{"formula": "HF-dosed hydroxylated m-HfO2(001), 7.6 bridging OH/nm² before dosing and 5.7 HF/nm² adsorbed", "case": "reaction HF(g) → HF(surface, split or whole), 1.05 nm² cell", "xc": "rev-vdW-DF2//r²SCAN+rVV10", "remark": "not checked against measurements; a rebuilt layer, which a real surface needn't reach", "ΔEr averaged over coverage from 0 to this value [eV]": -1.37, "interval-averaged reaction energy (coverage from 3.8/nm² to the current coverage) [eV]": -1.29}
{"formula": "F-covered Al(100) at a coverage of 6.3 F atoms/nm², starting from the clean surface", "case": "reaction 1/2 F2(g) → F(surface), 1.27 nm² cell", "xc": "RPBE//r²SCAN+rVV10", "remark": "r2SCAN+rVV10 missed its lab check; a rebuilt layer, which a real surface needn't reach", "ΔEr averaged over coverage from 0 to this value [eV]": -4.18, "interval-averaged reaction energy (coverage from 3.1/nm² to the current coverage) [eV]": -4.23}
{"formula": "surface-hydroxylated bixbyite In2O3(111) (3.4 × 10¹⁴ bridging OH/cm²) after HCl uptake of 2.3 × 10¹⁴ cm⁻²", "case": "reaction HCl(g) → HCl(surface, split or whole), 1.78 nm² cell", "xc": "RPBE//r²SCAN+rVV10", "remark": "not checked against measurements; a rebuilt layer, which a real surface needn't reach", "ΔEr averaged over coverage from 0 to this value [eV]": -1.06, "interval-averaged reaction energy (coverage from 1.1/nm² to the current coverage) [eV]": -0.80}
{"formula": "initially bare Cu(110), after adsorbing 11.2 O per nm²", "case": "reaction 1/2 O2(g) → O(surface), 0.72 nm² cell", "xc": "rev-vdW-DF2//r²SCAN+rVV10", "remark": "r2SCAN+rVV10 missed its lab check; a rebuilt layer, which a real surface needn't reach; r2SCAN+rVV10's magnetism here may be an artefact", "ΔEr averaged over coverage from 0 to this value [eV]": -1.69, "interval-averaged reaction energy (coverage from 8.4/nm² to the current coverage) [eV]": -1.13}